DFT results

Crystal  Space group  Case  Theory  Remark  Result
ordered Mg0.5Cd0.5Zn2Rh4Sn  I4/mmm  -  hybrid DFT (HSE06)  -  volume 14.6 Å³/atom
decane (C10H22)  P-1  -  rVV10  doubtful  mh* (harmonic average over directions) 2.502 m_0
Ba3FeSn2O9  P-3m1  at 5 GPa  LDA+U  -  magnetization M 0.27 μB/atom
C15H10O2  P-1  at 3 GPa  r²SCAN0  -  calculated lowest direct bandgap 2.950 eV
KH2PO3S  Cm  +3% biaxial strain in the (001) plane, other dimensions held  vdW-DF  doubtful  mh* (harmonic average over directions) 8.617 m_0
BaCaPt  P4/nmm  -  DFT (r2SCAN)  -  B0 36 GPa
NaSbV4O12  P-1  +3% biaxial strain in the (001) plane, other dimensions held  DFT-PBEsol  -  strain energy per atom 5.013 meV atom⁻¹; mean biaxial stress (tension positive) 2.077 GPa
VRhCoIr  Pmmm  +1.6% biaxial strain in the (001) plane  PET-OMat-S (machine-learned potential)  -  volume 13.2 Å³/atom